DFT results

Task: estimate the LAK on r2SCAN geometries result for an In atom (with a share of the trapped electrons; neighbours O at 2.06, 2.15 and 2.49 Å; nearest metal Zn at 2.56 Å; 1.89 Å from the defect) at an O vacancy holding one H (charge -1; as H on metal; the missing O was bonded to 1 In and 2 Zn; nearest metals Zn at 1.2 Å, In at 1.9 Å, Zn at 2.1 Å, Ga at 3.1 Å and Zn at 3.7 Å) in low-density amorphous structure of InGaZnO<sub>4</sub> at 5.53 grams per cubic centimetre (remark: such values missed their lab check, which had only other elements; a learned potential made the glass; metals trap two of the electrons, and in HSE06 such forms are almost never as stable as charge +1; includes a lasting rearrangement of the glass; the sign means little, as η is near 1).
Answer: ¹¹⁵In nuclear quadrupole coupling constant (C_Q) -509 MHz and quadrupolar asymmetry parameter η<sub>Q</sub> 0.96